Simulation summary

P-4m2 AlInAs2(100) [zincblende (110)] on Fm-3m ZrO2(110) was studied in r2SCAN+rVV10, where its W_sep equals 1.21 J m-2, its shortest interfacial contact distance equals 1.72 angstrom and its interface dipole Δ equals 2.46 eV. cubic BaZrO3(110) on top of zinc-blende ZnTe(110) was studied in r2SCAN+rVV10, where its W_sep equals 1.07 J m-2, its shortest interfacial contact distance equals 1.96 angstrom and its interface dipole Δ equals -1.66 eV.